{"compound": "monoclinic zirconia", "system": "Co substituting for Zr, charge -1, spin 2, about C1 symmetry, nucleus: O with 1 Co at 1.89 Å and 2 Zr at 2.06 to 2.16 Å, 1.89 Å from the atom with the most spin", "method": "r²SCAN on HSE06 geometries", "¹⁷O CQ [MHz]": -2.17, "spin density integrated over the atom's Voronoi cell [electrons]": 0.235}
{"compound": "alpha-alumina", "space_group": "#167", "system": "pair made of C substituting for Al and F substituting for O, charge +3, spin 1/2, about C1 symmetry, nucleus: O with 4 Al at 1.87 to 2.06 Å, 2.43 Å from the atom with the most spin", "method": "PBEsol on HSE06 geometries", "remark": "the sign means little, as η is near 1", "¹⁷O CQ [MHz]": 1.26}